First-principles data

With r2SCAN ΔSCF on r2SCAN+rVV10 geometries, we obtain for a surface Ti atom (bonded to 3 O and 3 N; 0.9 Å below the surface's top heavy atom; one of 12 alike) of TiN(111), with a full layer of O in the places of the next N (remark: its lab check passed, but had no case like this; an idealized termination; its calibration, in a metal, may not carry over) an EB(Ti 2p3/2) (EF = 0, calibrated to one experimental line) of 455.39 eV. Calculations on a surface Ti atom (bonded to 8 Si, and to F of the adsorbate; 0.1 Å above the adsorbate-free surface's top heavy atom; one of 4 alike) beside reacted MoF6 (split into F4Mo (on Si and Ti) and 2 × F (on Ti)) on clean (001)-oriented C54 TiSi2 surface (adsorbed at a surface density of 0.64 × 10¹⁴ per cm²) with PBEsol ΔSCF on r2SCAN+rVV10 geometries (remark: its lab check passed, but had no case like this; the thin slab distorts; the surface is metastable, as it has a lower form; its calibration, in a metal, may not carry over; other products may be lower) yield an EB(Ti 2p3/2) (EF = 0, calibrated to one experimental line) of 454.23 eV.